{"compound": "(0001) face of low quartz (α-SiO2), terminated by geminal silanols at 9.7 per nm²", "system": "Ti atom (bonded to 4 F, and to 2 O of the surface) of intact adsorbed TiF4, surface coverage 0.70 nm⁻²", "method": "r2SCAN ΔSCF on r2SCAN+rVV10 geometries", "remark": "not checked against measurements; less sure for a transition metal in a compound", "Ti 2p3/2 binding-energy shift excluding final-state relaxation, relative to Ti coordinated to 4 F in gaseous TiF4 [eV]": -0.71}